First-principles data

ordered W₀.₅Mo₀.₅SSe (Pm), nanosheet, 3 layers thick | PBE+D3(BJ) | cleavage energy: 0.57 J/m2
C2 Sb1 V1 (R3m), nanosheet, 2 layers thick | PBE+D3(BJ) | cleavage energy: 0.47 J/m2
rhombohedral Sb₂Se₃, nanosheet, layer number N = 1 | SevenNet-l3i5+D3(BJ) (machine-learned potential) | cleavage energy: 0.45 J/m2
ordered TiS₁.₅Se₀.₅ (Cm), nanosheet, 3 layers thick | PBE+D3(BJ) | cleavage energy: 0.54 J/m2
brucite H2MgO2 (P-3m1), sheet, 2 layers | rVV10 | cleavage energy: 0.56 J/m2
S4 Se2 W3 (Cm), nanosheet, layer number N = 1 | r2SCAN+D3(BJ) | cleavage energy: 0.46 J/m2
Mo1 S1 Se1 (Cm), nanosheet, layer number N = 1 | PET-OMAD-S+D3(BJ) (machine-learned potential) | cleavage energy: 0.86 J/m2
ordered Bi₂Se₀.₅S₂.₅ (Pm), nanosheet, 3 layers thick | PBE+D3(BJ) | cleavage energy: 0.37 J/m2